{"compound": "Y₃Te₂S", "space_group": "P3̄m1", "method": "r2SCAN+rVV10", "crystallographic density D_x [g cm⁻³]": 5.87, "ΔE vs. competing phases [meV atom⁻¹]": 70, "cohesive energy per atom [eV per atom]": 5.30, "DOS at the Fermi level [per eV per atom]": 0.69}
{"compound": "La₃Sn₄", "space_group": "Cmcm", "method": "r2SCAN+rVV10", "enthalpy of formation [eV per atom]": -0.89}
{"compound": "Hg₂PbGeP₄", "space_group": "I4̄", "method": "r2SCAN", "magnetization M [Bohr magnetons per atom]": 0.00}
{"compound": "Cs₄P₂Se₉", "space_group": "C2/c", "method": "r2SCAN+rVV10", "atomic volume [Å³ per atom]": 34.6}
{"compound": "2H-MoSe2", "space_group": "P63/mmc", "method": "r2SCAN+rVV10", "exfoliation energy normalised by in-plane area [meV/Å^2]": 23.1}
{"compound": "PdP₄", "space_group": "P2₁/c", "method": "r2SCAN", "magnetization M [Bohr magnetons per atom]": 0.00}
{"compound": "YB₂C₂", "space_group": "P4/mbm", "method": "r2SCAN", "atomic volume [Å³ per atom]": 10.2}
{"compound": "Cu2HgSiS4", "space_group": "I-42m", "system": "temperature: 600, bands: hse06, doping: 19", "method": "r2SCAN's bands fitted to HSE06's (with spin-orbit coupling)", "E_g used (HSE06+SOC, < 0 for band overlap) [eV]": 1.56}
{"compound": "delafossite CuGaO2", "space_group": "R-3m", "method": "r2SCAN+U", "BTE-calculated LTC along the a axis at 300 K using r2SCAN+U [W/m·K]": 23.17, "b-axis lattice thermal conductivity κ_l at T = 300 K from Boltzmann transport theory at the r²SCAN+U level [W/m·K]": 23.17, "lattice thermal conductivity along the c axis at 300 K (BTE, r2SCAN+U) [W/m·K]": 39.05, "lattice thermal conductivity along the most conductive direction at 300 K (BTE, r2SCAN+U) [W/m·K]": 39.05, "MFP above which phonons contribute half of κ_L at 300 K from the Boltzmann transport equation with r²SCAN+U [nm]": 114.2, "r2SCAN+U BTE mean phonon thermal conductivity at 300 K neglecting phonon-isotope scattering [W/m·K]": 28.94}
{"compound": "Ta₁₁W₅", "space_group": "Pm", "method": "r2SCAN", "E_p,mid/E_p,max of the three principal plasma energies": 0.99, "solar absorptance α_s (flat surface) [%]": 35, "T_vis (daylight, 10 nm thick film) [%]": 25, "localised surface plasmon Q factor (−ε_1/ε_2) for 633 nm light": 0.00, "reflectance at 633 nm [%]": 50, "polarization contrast in reflectance at 633 nm [points]": 1}
{"compound": "Sr3Cu2Si3", "space_group": "Cmcm", "method": "r2SCAN with the coupling to phonons", "Sommerfeld constant from r2SCAN with any spin-orbit coupling correction included [mJ/(mol K²)]": 13.83}
{"compound": "MgFeGaO₄", "space_group": "P4₁22", "system": "temperature: 300", "method": "Boltzmann equation in r2SCAN+U", "r2SCAN+U average phonon linewidth-to-frequency ratio at 300 K [%]": 1.0, "wave-like tunneling fraction of the lattice thermal conductivity at 300 K from the Boltzmann transport equation with r2SCAN+U [%]": 2.01}
{"compound": "CaZnAl₃", "space_group": "I4mm", "method": "PBEsol", "phonon-limited resistivity along the most conductive direction at 300 K [μΩ cm]": 7.51, "resistivity anisotropy ρ_max/ρ_min": 4.90, "electron-phonon resistivity at 77 K in the Ziman approximation [μΩ cm]": 1.26, "relative temperature coefficient of the electron-phonon resistivity, d(ln ρ)/dT, at 300 K [% per K]": 0.384, "Drude transport lifetime τ_tr at T = 300 K [fs]": 22.0, "ħω_p (PBEsol) [eV]": 4.67}
{"compound": "tantalum digermanide (101̄0)", "space_group": "P6₂22", "method": "PBEsol", "surface energy σ [J/m2]": 1.82}
{"compound": "ScTiN", "space_group": "Pmc2₁", "method": "r2SCAN", "E_p,mid/E_p,max of the three principal plasma energies": 0.89, "solar absorptance α_s (flat surface) [%]": 51, "T_vis (daylight, 10 nm thick film) [%]": 28, "localised surface plasmon Q factor (−ε_1/ε_2) for 633 nm light": 0.00, "reflectance at 633 nm [%]": 48, "polarization contrast in reflectance at 633 nm [points]": 3}
{"compound": "Li₂SiSe₃", "space_group": "Cmc2₁", "method": "r2SCAN+D4, harmonic", "lowest Γ-point optical phonon frequency (r2SCAN, negative if imaginary) [cm^-1]": 54, "ω_max(Γ) (r2SCAN, no LO-TO splitting) [cm^-1]": 477, "lowest r2SCAN vibrational frequency among modes that double the unit cell (negative for an imaginary mode) [cm^-1]": 35, "softest unstable phonon frequency calculated with the r2SCAN functional (negative, or 0 if there is none) [cm^-1]": 0, "maximum phonon energy ħω_max (r²SCAN) [cm^-1]": 500, "r²SCAN mean phonon frequency [cm^-1]": 232}
{"compound": "Na₃BiO₄ (101̄)", "space_group": "P2/c", "method": "r2SCAN", "surface energy σ [J/m2]": 0.61}
{"compound": "Cs₂LiAlCl₆", "space_group": "P3̄m1", "method": "TASK", "calculated band-gap energy [eV]": 7.23}
{"compound": "LiGaTiO₄", "space_group": "Imma", "method": "r2SCAN+U", "magnetization M [Bohr magnetons per atom]": 0.00}
{"compound": "Ba₂Nb₅O₉", "space_group": "P4/mmm", "method": "phonons alone in r2SCAN, at 300 K", "300 K mean free path of conduction electrons [nm]": 14.1, "intrinsic (phonon-limited) resistivity ρ at 300 K [μΩ cm]": 23.87}
{"compound": "Sc₃Co₂ZnIn₃", "space_group": "P6̄2m", "method": "r2SCAN", "atomic volume [Å³ per atom]": 18.6}
{"compound": "LiZn₂InS₄", "space_group": "I4̄2m", "method": "HSE06+D3", "calculated band-gap energy [eV]": 3.37}
{"compound": "sodium oxalate (001)", "space_group": "P2₁/c", "method": "r2SCAN+rVV10", "surface energy σ [J/m2]": 0.41}
{"compound": "TaRu2", "space_group": "Pnma", "system": "(111) surface", "method": "r2SCAN+rVV10", "work function [eV]": 4.07}
{"compound": "MgGe₂O₅", "space_group": "Pbam", "method": "HSE06", "atomic volume [Å³ per atom]": 10.1}
{"compound": "Ti₃Te₂", "space_group": "I4/mmm", "method": "r2SCAN+rVV10", "spectral width of the hyperbolic region [eV]": 0.00, "CIE 1976 a,b chroma": 6, "CIELAB lightness": 72, "redness (a*)": 6, "b*": 1, "lowest principal plasma energy [eV]": 0.93}
{"compound": "Mn₂FeO₅", "space_group": "Cmcm", "method": "r2SCAN+rVV10", "remark": "metallic, and in good metals electrons carry most of the heat", "mean sound velocity (Debye average) [km s⁻¹]": 4.09, "highest acoustic velocity v_max over all propagation directions [km s⁻¹]": 8.37, "min. single-crystal sound speed (all directions) [km s⁻¹]": 3.03, "longitudinal acoustic impedance of the polycrystalline aggregate [MRayl]": 35.4, "Cahill's glass limit of the phonon thermal conductivity at 300 K [W/m·K]": 1.32}
{"compound": "SrI₄", "space_group": "P1̄", "method": "r2SCAN", "magnetization M [Bohr magnetons per atom]": 0.00}
{"compound": "orthorhombic indium monosulfide", "space_group": "Pnnm", "method": "a model fitted to full electron-phonon transport (PBEsol, on bands fitted to HSE06's)", "highest direction-averaged hole power factor (PF), modeled by a fit to full matrix elements [μW/(cm K²)]": 8.9}
{"compound": "LuTiSbO₆", "space_group": "P312", "method": "r2SCAN", "shear modulus μ [GPa]": 83, "modulus of elasticity [GPa]": 215}
{"compound": "AlSiTe₃", "space_group": "P3̄1m", "method": "HSE06", "calculated band-gap energy [eV]": 1.69}
{"compound": "wurtzite-kesterite Ag₂ZnSiS₄", "method": "r2SCAN", "crystallographic density D_x [g cm⁻³]": 4.36, "ΔE vs. competing phases [meV atom⁻¹]": -15, "cohesive energy per atom [eV per atom]": 3.58, "measured": "density = 4.366 g/cm³ (monoclinic, calculated from X-ray cell)"}